{"formula": "single magnesium atom on the (110) face of tantalum", "xc": "r2SCAN+rVV10", "dTS(ad–Ta), shortest, lowest-barrier hop [Å]": 2.84, "height above the topmost atom of the clean surface at the saddle point of the lowest-barrier hop [Å]": 2.38, "QTAIM (Bader) charge at the saddle point of the lowest-barrier hop [e]": 0.98, "absolute Hirshfeld spin moment of the adatom at the saddle point of the easiest hop [μ_B]": 0.00}